HSE12s predicts that a Cl atom occupying a B lattice site in YRh3B2 (P6/mmm) (1 in 12) (remark: doubtful: the cell isn't fully relaxed) has a density of states within about 0.4 eV of the Fermi energy of 0.263 states/eV per atom.
r²SCAN predicts that BaLaTi2O6 (P4/mmm) has a density of states within about 0.4 eV of the Fermi energy of 0.281 states/eV per atom.